DFT results

| Compound | Symmetry | System | Functional | Atomic volume [A^3/atom] |
|---|---|---|---|---|
| SnSr₆SiO₂ | No. 123 | 2/2 superlattice | DFT-PBEsol | 26 |